compound; space group; method; calculated Eg^dir [eV]
Al₃NAs₂; I4̄m2; evGW@r²SCAN; 1.309